Compound & Symmetry & Case & Method & Remark & Result \\
\hline
monoclinic HfO$_{2}$ & P2$_{1}$/c, #14 & W incorporated on the Hf sublattice, charge +1, spin 1/2, about C1 symmetry, nucleus: O with 1 W at 2.05 Å and 3 Hf at 2.18 to 2.29 Å, 2.05 Å from the atom with the most spin & DFT-HSE06 & - & ¹⁷O principal hyperfine coupling constant (smallest in magnitude) 3.21 MHz; ¹⁷O HFC principal value A$_{ii}$ (second largest in magnitude) 5.67 MHz; largest-magnitude principal value of the ¹⁷O hyperfine tensor -6.54 MHz; A$_{iso}$^core(¹⁷O) 0.84 MHz \\
gas-phase ion-pair formation e⁻ + SiCl(OEt) → SiCl⁻ + OEt⁺ (rearranged) + e⁻ & - & - & CCSD(T)//ωB97X-D3(BJ) & not checked against measurements & E$_{th}$ (thermochemical, 0 K) 9.93 eV \\
the gas-phase ion-pair formation e⁻ + HfCl3(OiPr) → HfCl3⁻ + OiPr⁺ (rearranged) + e⁻ & - & - & B2GP-PLYP-D3(BJ)//ωB97X-D3(BJ) & not checked against measurements & E$_{th}$ (thermochemical, 0 K) 9.87 eV \\
the reaction Ru(C6H6)(chd)* → Ru(chd)* + C6H6* on Ru(0001) precovered with 1.3 chd per nm² & - & 1.59 nm² cell, chd: 1,3-cyclohexadiene & harmonic transition-state theory on RPBE//rev-vdW-DF2 & the search may have missed a lower arrangement of the layer; the path may rise further; only an estimate, as no saddle converged; may be too fast, as any rise to the separated fragments isn't counted; the reactant is unbound in this method, so this means little & log₁₀ of the forward rate constant k$_{f}$ (s⁻¹) at 200 °C 0.0; log₁₀ of the forward rate constant k$_{f}$ (s⁻¹) at 300 °C 2.2; log₁₀ of the forward rate constant k$_{f}$ (s⁻¹) at 400 °C 3.8 \\
the gas-phase dissociative electron attachment e⁻ + WF(NH2) → WF + NH2⁻ & - & - & r2SCAN-D4//ωB97X-D3(BJ) & not checked against measurements; a ground state's spin is unsure & E$_{th}$ (thermochemical, 0 K) 3.48 eV \\
non-crystalline SiCN hydrogenated to 39 at.% H (cell formula Si$_{36}$N$_{22}$C$_{28}$H$_{54}$) & - & reaction Si-N + NH3 → Si-NH2 + H-N of one molecule with one Si-N bond, bond with min. E$_{TS}$ among those tested & PBE0-D3(BJ) on r2SCAN+rVV10 geometries & barely checked against measurements; the glass is a bond-switching model; probably about 0.2 eV too low, to judge by coupled cluster on molecules & E$_{act}$ with respect to the molecule's most favorable state next to the bond 1.15 eV \\
single Si dopant replacing a host atom 1.8 Å under the Cu(100) surface & - & - & r2SCAN+rVV10 on rescaled rev-vdW-DF2 geometries & the same calculation in rev-vdW-DF2 missed its lab check on pure metals & E$_{f}$(Si_Cu) with respect to solid Si and Cu -0.23 eV; energy change on moving the impurity to this site from an equivalent site 5.4 Å below the surface 0.11 eV \\
wurtzite Al0.67Sc0.33N with Hf on 2.08% of the cation sites and C on 2.08% of the anion sites & - & stress-free, one quasi-random Al31Sc16HfCN47 cell & r2SCAN+rVV10 & - & crystal volume per cation-sublattice site 23.20 Å3; c/a ratio 1.513; mean internal coordinate u 0.3992 \\
bare Mo(110) & - & C atom (in C8H13Pt; bonded to 3 H and Pt) of the adsorbed product of the step Pt(MeCp)Me3 → Pt(MeCp)Me2* + Me*, coverage 0.89 per nm² & r2SCAN ΔSCF on r2SCAN+rVV10 geometries & its lab check passed, but had no case like this; the product may have lower forms; a charge-transfer final state, so the main line may lie higher & C 1s core-level binding energy (CLBE, Fermi-level reference, aligned to one measured peak) 283.43 eV \\
gas-phase ion-pair formation e⁻ + W(iPr)F5 → WF5⁻ + iPr⁺ + e⁻ & - & - & ωB97M-V//ωB97X-D3(BJ) & not checked against measurements & E$_{th}$ (thermochemical, 0 K) 6.67 eV \\
rock salt GaN with compensating vacancies on 4.17% of the cation sites and compensating vacancies on 4.17% of the N sites & - & stress-free, Ga46N46 cell & r2SCAN+rVV10 & - & crystal volume per cation-sublattice site 19.04 Å3 \\
amorphous In-Ga oxide (In:Ga = 1:1) & - & In atom (bonded to 4 O; to 5 O without the defect; 1.98 Å from the defect) at an O vacancy (charge 0; the missing O was bonded to 3 In; nearest metals In at 1.8 Å, In at 2.0 Å, In at 2.0 Å, Ga at 3.2 Å and In at 3.6 Å) & LAK on r2SCAN geometries & such values missed their lab check, which had only other elements; a learned potential made the glass & ¹¹⁵In C_Q 221 MHz \\
gas-phase dissociative ionization e⁻ + (SiMeCl2)2 → CH3SiCl2SiCl2CH2 + H⁺ + 2 e⁻ & - & parent molecule: 1,1,2,2-tetrachloro-1,2-dimethyldisilane & B2GP-PLYP-D3(BJ)//ωB97X-D3(BJ) & not checked against measurements & E$_{th}$ (thermochemical, 0 K) 17.83 eV \\
gas-phase reaction [ZnHMe]2 → 2 ZnHMe & - & - & ωB97M-V//PBE0-D3(BJ) & not checked against measurements & Δ$_{diss}$H(298 K) 32.2 kJ mol⁻¹; ΔG (298 K, 1 bar) -5 kJ mol⁻¹; ΔG (500 K, 1 bar) -35 kJ mol⁻¹; ΔG (700 K, 1 bar) -65 kJ mol⁻¹ \\
Si(100)-(2×1) with every dimer capped by one OH and one H, the OH groups aligned on one side of the row & - & surface O atom (bonded to H and Si, and to Hf of the adsorbate; 0.1 Å below the adsorbate-free surface's top heavy atom) beside intact adsorbed Hf(OMe)4, adsorbed at an areal density of 0.85/nm² & r2SCAN+rVV10 & - & internuclear distance of the oxygen-hydrogen bond 0.97 angstrom; internuclear distance of the oxygen-silicon bond 1.71 angstrom; surface–adsorbate O–Hf bond length 2.25 angstrom \\
HCOOH adsorbed on Rh(211) & - & - & detailed balance with unit sticking on rev-vdW-DF2 & this method missed its lab check on binding energies & log10(k$_{d}$/s⁻¹) for desorption at 200 °C 6.0; log10(k$_{d}$/s⁻¹) for desorption at 300 °C 7.8; log10(k$_{d}$/s⁻¹) for desorption at 400 °C 8.9 \\
Ruddlesden-Popper Sr2TiO4 with 2 La for Sr and 2 Na for Sr in 4 formula units & - & lowest arrangement found, stress-free, space group Cmm2, the ideal Ruddlesden-Popper cell's axes a ≤ b & DFT (LDA) & the same calculation in r2SCAN+rVV10 missed its lab check & soft-mode frequency along the a axis 135 1/cm; ω$_{soft}$ (E ∥ b) 135 1/cm; soft TO mode frequency for E ∥ c 238 1/cm; relative contribution of the soft mode to the lattice dielectric constant along a 0.11; soft-mode share of the b-axis lattice permittivity 0.11; soft-mode share of the c-axis lattice permittivity 0.15 \\
electron-induced dipolar dissociation of gaseous ICl$_{3}$ into Cl⁻ and ICl$_{2}$⁺ & - & - & ωB97M-V//ωB97X-D3(BJ) & not checked against measurements & E$_{th}$ (thermochemical, 0 K) 6.89 eV \\
tetragonal (P42/nmc) phase of Hf$_{0.5}$Zr$_{0.5}$O$_{2}$ doped with Er on 18.8% of cation sites, with 4.69% of the O sites vacant for charge compensation & - & zero stress, one Hf$_{13}$Zr$_{13}$Er$_{6}$O$_{61}$ special quasirandom structure (SQS) & DFT (LDA) & the same calculation in r2SCAN+rVV10 missed its lab check; the polar phase is strongly distorted; a more distorted form of the stress-free polar phase is lower; the tetragonal cell is distorted, and is tetragonal only on average; nearer to cubic than to tetragonal & relative energy with respect to the ferroelectric Pca2_1 phase -80.5 meV per formula unit \\
ZrHfO$_{4}$ & Pc, #7 & complex formed by a vacant O site and H in an interstitial position, polar orthorhombic phase, Hf and Zr in alternate (001) planes, charge -2, spin 1/2, on the O site with 1 Hf and 2 Zr at a mean 2.11 Å, about C1 symmetry, nucleus: Hf with 7 O at 2.05 to 2.24 Å, 3.55 Å from the atom with the most spin & DFT-HSE06 & hardly checked against measurements for such a metal; the isotropic part lacks core polarization & isotropic component of the ¹⁷⁷Hf hyperfine tensor 10.2 MHz; ¹⁷⁷Hf anisotropic hyperfine parameter b (A∥ = a + 2b) 0.21 MHz \\
gas-phase EI fragmentation pathway TiClBr$_{2}$ + e⁻ → TiClBr + Br⁺ + 2e⁻ & - & - & r2SCAN-D4//ωB97X-D3(BJ) & not checked against measurements & E$_{th}$ (thermochemical, 0 K) 15.85 eV \\
zinc-blende AlAs & - & B in an interstitial position, in the q = +1 charge state & DFT-PBEsol & from a small supercell, whose images affect the defect strongly; rough, as a distortion around the defect is nearly unstable; rough, as it relaxed to another structure than r2SCAN's; that move may be an artifact of one k-point & on-site force constant of B along the softest direction 2.8 eV/Å²; on-site force constant of B along the intermediate principal axis 2.8 eV/Å²; on-site force constant of B along the stiffest direction 25.0 eV/Å² \\
Ni substituting for one Si atom 4.2 Å beneath the Ru/Si-terminated (110) surface of CsCl-type RuSi & - & - & rev-vdW-DF2 & this method missed its lab check on pure metals & substitutional incorporation energy of Ni from its ferromagnetic elemental solid, with the displaced Si placed in solid Si 1.39 eV \\
Ge on Se's site in free-standing monolayer InSe & - & - & rev-vdW-DF2 & such values missed their lab check & acceptor ionization energy (0/−) 1.36 eV; (0/−) thermodynamic transition level below the conduction band edge 0.10 eV; defect level ε(0/-1) with respect to the vacuum level -4.79 eV; (−/2−) thermodynamic transition level above the valence band edge 1.95 eV; (−/2−) thermodynamic transition level below the conduction band edge -0.49 eV; defect level ε(-1/-2) with respect to the vacuum level -4.21 eV \\
reaction Al(CH3CH(CH2)CH3)2(N(CH3)2)* → Al(CH3CH(CH2)CH3)2* + N(CH3)2* on Al/Sc-terminated Al3Sc(111) & - & - & r2SCAN+rVV10//rev-vdW-DF2 & the same calculation in rev-vdW-DF2 missed its lab check & activation barrier relative to the adsorbed reactant 0.62 eV; E$_{TS}$ − E(gas-phase reactant) -1.44 eV \\
amorphous In-Zn-O with In:Zn = 1:2 & - & O atom (of a hydroxyl; neighbours Zn at 2.00 Å (which has 4 O), In at 2.17 Å (6 O), In at 2.24 Å (6 O); H at 1.020 Å; 1.02 Å from the defect) at interstitial H (charge +1; as a hydroxyl; nearest metals Zn at 2.3 Å, Zn at 2.4 Å, In at 2.4 Å, Zn at 2.4 Å and In at 2.8 Å) & LAK ΔSCF on r2SCAN geometries & a learned potential made the glass; without the cell's charged background, about 0.2 eV higher per unit of positive charge & oxygen 1s core-level binding energy minus its mean value in the film without defects 1.35 eV \\
restructured amorphous InGaZnO$_{4}$ surface bearing OH groups following uptake of 5.2 HF per nm² & - & surface area of 1.16 nm² per cell & r2SCAN+rVV10 & a rebuilt layer, which a real surface needn't reach; from a provisional projection; one patch of a glass that a learned potential made & initial-state average ICOHP of the back bonds to O left unbroken, for surface Ga that gains 1 added F neighbours -6.33 eV; mean ICOHP per intact Ga–O back bond in the modified surface, surface Ga carrying 1 added F -5.97 eV \\
gaseous Rh(SiH3) & - & name: (silyl)rhodium & ωB97M-V//ωB97X-D3(BJ) & - & weight of Si-centered 3p orbitals in the vertical-ionization hole orbital 37 %; weight of Rh-centered 5s orbitals in the vertical-ionization hole orbital 34 %; weight of Rh-centered 4d orbitals in the vertical-ionization hole orbital 18 %; residual weight of the vertically ionized orbital after projecting out the occupied free-atom shells 4 %; root-mean-square radius of the orbital emptied on vertical ionisation 1.8 angstrom \\
Au monomer on Ni(111) & - & - & RPBE & the same calculation in r2SCAN+rVV10 missed its lab check on metal adatoms & E$_{ad}$, free-atom reference (negative for exothermic adsorption) -2.543 eV \\
oxidation of the Si-Si bond in the silicon cluster model SiH$_{2}$(OH)-SiH$_{2}$SiH$_{3}$ by H$_{2}$O$_{2}$ in aqueous solution & - & multistep oxidation in 1 M etchant with 3 extra explicit solvent waters & ωB97M-V/C-PCM//B3LYP-D4 & this method missed its lab check; the change with temperature is unreliable & log10 of the Eyring rate constant per bond (s⁻¹) at 80 °C and 1 M etchant -4.8 \\
aqueous-phase Si-N cleavage by HF + H$_{3}$PO$_{4}$ in Si(NH$_{2}$)$_{3}$-N(SiH$_{3}$)$_{2}$ (SiN cluster model) & - & 3 additional explicit water molecules, 1 M preassociated etchant, associative pathway & ωB97M-V/C-PCM//B3LYP-D4 & this method missed its lab check & G$_{rel}$ of the 4th TS (H transfer, 25 °C, zero at separated reactants) -57.0 kJ mol⁻¹; free energy of the adduct INT4 relative to the isolated reactants at 25 °C -58.7 kJ mol⁻¹; Gibbs energy change from the separated reactants to the fifth transition state (Si–N bond rupture) at 25 °C -45.7 kJ mol⁻¹; Gibbs free energy change from the separated reactants to the product complex at 25 °C -119.7 kJ mol⁻¹ \\
Zr-N bond breaking by aqueous H$_{3}$PO$_{4}$ etchant on surface-oxidized Zr nitride (surface cluster model Zr(OH)$_{3}$-NHZr(OH)$_{3}$) & - & explicit solvation by 3 further H2O, 1 mol dm⁻³ etchant, mechanism in which the metal first coordinates the new ligand & r2SCAN-D4/SMD//B3LYP-D4 & this method missed its lab check; the change with temperature is unreliable; rough, as its top isn't a saddle; the metal has fewer neighbors than in many solids, so may react far more easily than its film; the metal may hold too few waters; ωB97M-V's barriers on metals are below measured ones; forms with a further bridge, which can be much lower, were left out & log10 of the Eyring rate constant per bond (s⁻¹) at 80 °C and 1 M etchant 3.7; log10 of the Eyring rate constant per bond (s⁻¹) at 160 °C and 1 M etchant 5.4 \\